Simulation summary

When a freestanding ZrO$_2$ membrane with (-111) faces and 5 cation layers, derived from the monoclinic P21/c polymorph (2 Cl in place of one O, substitution density 1 per 44 Å² on each surface) is calculated with r2SCAN+rVV10 (remark: not checked against measurements; the k-mesh can miss a band edge), the ionisation energy I (mean of top and bottom faces) is 7.59 eV, the electron affinity referenced to the mean vacuum level of the two surfaces is 3.85 eV and the calculated electronic band gap (counting any surface states) is 3.7 eV.